DFT (r2SCAN) gives La₂Bi₃Te₃I₉ (Cm, #8) a formation energy from the elements of -1.0 eV/atom.